Simulation summary

WC-type niobium mononitride (11-20) [P-6m2], 11.7 Å film by r2SCAN+rVV10 → γ_surf 3.53 J/m2